Computed values

Within HSE06 hybrid DFT, the complex formed by a Cr interstitial defect and Al on a lattice site in c-elemental silicon (charge +1, spin 2, about Cs symmetry, nucleus: Si with 4 Si at 2.33 to 2.36 Å, 4.88 Å from the atom with the most spin) is found to have a spin density integrated over the atom's Voronoi cell of 0.016 electrons, a l = 0 projected spin population in the atom's PAW sphere of 0.003 electrons, a site-projected net spin of p character (PAW sphere) of 0.005 electrons and an integrated d spin density inside the atomic PAW sphere of 0.001 electrons.
Within r²SCAN on HSE06 geometries, interstitial C next to interstitial F in 4H-SiC (space group P63mc) (4H polytype, charge -2, spin 1/2, about Cs symmetry, nucleus: Si with 4 C at 1.80 to 1.93 Å and 1 F at 1.91 Å, 1.8 Å from the atom with the most spin, mean of 2 alike) is found to have a spin density integrated over the atom's Voronoi cell of 0.031 electrons.
Within DD-PBE0 on HSE06 geometries, a W interstitial defect in monoclinic hafnium(IV) oxide (space group #14) (charge +3, spin 1/2, about C1 symmetry, nucleus: Hf with 7 O at 2.04 to 2.25 Å, 3.86 Å from the atom with the most spin) is found to have a spin density integrated over the atom's Voronoi cell of 0.003 electrons.